Computed values

compound  symmetry  system  functional  remark  energy of substitution [eV]
RbAgO  I4/mmm  Pb_{Ag} defect, on 1 of 12 sublattice sites  PBEsol  -  0.45
MoS2  -  Sb substituting for Mo in a sheet, 1 in 12  LDA  doubtful: it includes the strain energy of another functional's geometry  5.71
MgCu₄Sn  F-43m  Pd_{Cu} defect, on 1 of 16 sublattice sites  PBE  doubtful: it includes the strain energy of another functional's geometry  -0.42
WTi₃C₄  R-3m  Hf_{Ti} defect (site 2 of 2), on 1 of 12 sublattice sites  PBE  -  0.14
In₃PSb₂  P3m1  Hg_{In} defect (next to 4 Sb), on 1 of 12 sublattice sites  optB88-vdW  doubtful: it includes the strain energy of another functional's geometry  0.50
WMoS2Te2  P3m1  Bi substituting for W, 1 in 4  MACE-MPA-0 (machine-learned potential)  doubtful: it includes the strain energy of another functional's geometry  3.37
In₂TeSe  P1  S_{Se} defect (site 3 of 4), on 1 of 8 sublattice sites  PET-OMAD-S+D3(BJ) (machine-learned potential)  -  -0.26
A-type yttria  -  Sc_{Y} defect, on 1 of 18 sublattice sites  PET-OMAD-S+D3(BJ) (machine-learned potential)  -  0.39